compound, system, functional, total outer-water charge (IAO) [e]
[TeO(HO₂)(OH)₄]⁻ in aqueous solution, "octahedral, singlet, ligand bound by 1 O, protonated at O; ligand, in any protonation state: peroxide", ωB97M-V/SMD//B3LYP-D4 with 12 explicit outer waters, -0.17
aqueous [HfCl(OH)5]²⁻, "octahedral, singlet", ωB97M-V/SMD//B3LYP-D4 with 12 explicit outer waters, -0.64
[Cu(CN)₃]²⁻ anion in water, "trigonal planar, singlet, ligand bound by 3 C; ligand, in any protonation state: cyanide", ωB97M-V/SMD//B3LYP-D4 with 12 explicit outer waters, -0.38
aqueous [Ta(C4H4O6)(OH)3(H2O)], "octahedral, singlet, ligand bound by 1 alcohol O and 1 carboxyl O, protonated at alcohol O and carboxyl O; ligand, in any protonation state: L-tartrate", ωB97M-V/SMD//B3LYP-D4 with 12 explicit outer waters, 0.13